First-principles data

compound; symmetry; theory; hyperbolic bandwidth [eV]; interband ε_2 averaged over 800–2500 nm
Mo2W3Nb2; C2/m, no. 12; DFT-r2SCAN; 0.00; 34